First-principles data

1. AgMgCrCl6 in P-31c, no. 163: hybrid DFT (HSE06) calculated least direct gap 3.32 eV